Co2Pt (Cmcm), spins up-up-down-down; HSE06 (remark: doubtful); total energy relative to the calculation initialised with parallel magnetic moments 142.2 meV per Co atom
Rh4CoSi2 (R-3m, #166), spins up-up-down; HSE12s (remark: doubtful); total energy relative to the calculation initialised with parallel magnetic moments -37.95 meV per Co atom
Ir5Co (Amm2), spins up-down-up-down; r2SCAN (remark: doubtful); total energy relative to the calculation initialised with parallel magnetic moments 34.12 meV per Co atom
CoCu3 (Cmcm, #63), spins 90° spiral; r2SCAN (remark: doubtful); total energy relative to the calculation initialised with parallel magnetic moments 104.9 meV per Co atom
ordered Hf0.25Zr0.75CoPtIn (P-43m, #215), spins tetrahedral; r2SCAN (remark: doubtful); total energy relative to the calculation initialised with parallel magnetic moments -5.780 meV per Co atom
Ir2CoPt (P4mm, #99), spins up-up-down-down; rVV10 (remark: doubtful); total energy relative to the calculation initialised with parallel magnetic moments 48.99 meV per Co atom
IrRhCoCu (P3m1, #156), spins tetrahedral; LDA (remark: doubtful); total energy relative to the calculation initialised with parallel magnetic moments 185.0 meV per Co atom